Calculated properties

Crystal & Space group & System & Method & Remark & Result \\
\hline
gaseous HfCl4(OH2) & - & - & PBE0-D3(BJ) & - & dipole moment 4.49 D; HOMO energy -9.04 eV; calculated HOMO-LUMO gap 7.16 eV; zero-point energy 78.3 kJ/mol; standard entropy at 298 K 436 J/(mol K); harmonic wavenumber of the strongest infrared band 422 cm-1 \\
H-covered AlN(0001)-2×2 with N adatoms & - & reaction SiH4(g) + H* → SiH3* + H2(g) (exchange with a surface group; the molecule's H atom bonds to the surface group's H atom, and the rest of the molecule stays on the surface) at a surface N adatom, 1.00 nm² cell & rev-vdW-DF2//r2SCAN+rVV10 & not checked against measurements; other bonds change too; the product isn't quite the equation's & reaction energy (from the separated reactants to the separated products) 2.23 eV; desorption energy of the gaseous product 0.09 eV \\
Mo adatom on a free-standing 1H-NbS$_2$ monolayer containing a single top-layer S vacancy & - & transition state for permeation through the layer & rev-vdW-DF2 & - & deformation energy of the sheet 3.71 eV \\
aqueous conversion of [Hf(H3SiO4)(OH)3(H2O)2] (distorted octahedral, singlet, ligand bound by 1 O, protonated at O ×3) to [Hf(H3SiO4)(OH)3(H2O)3] (pentagonal bipyramidal, singlet, ligand bound by 1 O, protonated at O ×3) & - & balanced by liquid water; ligand, in any protonation state: silicate & ωB97M-V/SMD//B3LYP-D4 with no outer waters & not checked against measurements & standard Gibbs energy change at 25 °C 29.6 kJ/mol \\
oxygen vacancy in amorphous indium–zinc oxide (In:Zn atomic ratio 1:5) & - & 150-atom supercell, sample 2, E$_F$ at the CBM, referenced to ½O$_2$ & DD-PBE0 & a learned potential made the glass; not checked against measurements & formation energy at the most stable site (charge +2) 2.04 eV; formation energy at the most stable site (charge 0) 2.61 eV \\
amorphous InGaZnO$_4$ quenched at 3 K/ps & - & In atom (with a share of the trapped electrons; neighbours O at 2.06, 2.12, 2.46 and 2.51 Å; nearest metal In at 2.96 Å; 1.78 Å from the defect) at an O vacancy (charge 0; the missing O was bonded to 2 In and 1 Zn; nearest metals In at 1.8 Å, In at 1.9 Å, Zn at 2.0 Å, Ga at 3.0 Å and Zn at 3.4 Å) & r2SCAN ΔSCF & not checked against measurements; a learned potential made the glass & core-level In 3d binding-energy shift (relative to its element's mean in the defect-free film) -0.36 eV \\
h-boron nitride & P6$_3$/mmc & substitutional bismuth impurity at the boron site, dopant-favourable growth limit, (Δμ_Bi, Δμ_B) = (0, -1.77) eV with respect to the elements & r2SCAN+rVV10 with HSE06 band edges & not converged with the cell's size; the defect may not keep this charge in a larger cell; an unsure finite-size correction; not checked against measurements & formation energy with Fermi level at valence band top (charge +2) 6.18 eV \\
the reaction CHCHCCHCH* → CHCHC* + C2H2* on Al-terminated θ-CuAl2(001) & - & - & RPBE//rev-vdW-DF2 & not checked against measurements & reaction energy (each species adsorbed separately) 0.57 eV \\
amorphous In-Ga-Zn oxide (In:Ga:Zn = 4:2:3) & - & O atom (bonded to 2 In and 1 Zn at 1.88 to 2.14 Å), defect-free, quenched sample 5 & HSE06 on r2SCAN geometries & such values missed their lab check; a learned potential made the glass & quadrupole coupling C_Q of ¹⁷O 5.15 MHz \\
[In(C$_3$H$_4$N$_2$)(H$_2$O)$_5$]³⁺ complex in water & - & octahedral, singlet, ligand bound by 1 ring N, protonated at ring N; ligand, in any protonation state: imidazole & ωB97M-V/SMD//B3LYP-D4 with no outer waters & - & HOMO energy -9.689 eV; LUMO energy (may be a diffuse state) -0.106 eV; continuum solvation energy -1784.7 kJ/mol; dipole moment (about the center of mass) 8.81 D \\
amorphous organosilicate dielectric (SiCOH) averaging 0.33 methyl groups per silicon atom (simulated as Si$_{30}$C$_{10}$O$_{55}$H$_{30}$) & - & reaction Si-CH3 + NH3 → Si-NH2 + CH4 of one molecule with one Si-CH3 bond, attack on Si bonded to 3 O and 1 C, cleaving one typical 1.83 Å bond to C that carries 3 H and 1 Si, at 108°, 112° and 113° to that bond & PBE0-D3(BJ) on r2SCAN+rVV10 geometries & barely checked against measurements; the glass is a bond-switching model; probably about 0.2 eV too low, to judge by coupled cluster on molecules & transition-state energy (relative to the free gas and the empty glass) 2.11 eV; activation barrier (from the molecule's lowest state beside the bond) 2.35 eV \\
the reaction CCHCHCHC(C)O* + O* → CCHCHCC(C)O* + OH* on Ir(211) & - & - & harmonic transition-state theory on RPBE//rev-vdW-DF2 & - & log10 of the forward rate constant in s⁻¹ (200 °C, per site at unit coverages) -4.5; log10 of the forward rate constant in s⁻¹ (300 °C, per site at unit coverages) -1.4; log10 of the forward rate constant in s⁻¹ (400 °C, per site at unit coverages) 0.9; log10 of the backward rate constant in s⁻¹ (300 °C, per site at unit coverages) -1.6 \\